Simulation summary

Formula  Space group  System  observed  Theory  CBM depth below vacuum [eV]
cuprite Cu2O  -  (111) surface plane, 7.3 Å thick layer  Cu2O (cuprite, Pn-3m): electron affinity = 3.3 eV (approximate)  AM05  4.23
Ge2N2O  #36  (110) surface plane, 9.8 Å thick layer  -  DFT (PBEsol)  4.52